Computed values

trigonal In2S [No. 164] was studied in DFT-PBEsol, where its B_0 equals 37 GPa.
Within DFT-PBEsol, orthorhombic TiSiO4 [No. 20] is found to have a B_0 of 110 GPa.
orthorhombic ordered Sn0.1Si0.4Ge0.5 [No. 44] was studied in PET-MAD-S 1.6 (machine-learned potential), where its B_0 equals 72 GPa.
Within DFT-HSE06, tetragonal MgPt2In [No. 139] is found to have a B_0 of 153 GPa.
orthorhombic InGa5P6 [No. 25] was studied in DFT-PBEsol, where its B_0 equals 81 GPa.
orthorhombic WPd2 [No. 71] was studied in DFT-HSE06, where its B_0 equals 268 GPa.
La2CrMoO8 [C2] was studied in DFT-r2SCAN (remark: doubtful), where its B_0 equals 129 GPa.
orthorhombic Hf2GeSiO8 [No. 35] was studied in DFT-PBEsol, where its B_0 equals 234 GPa.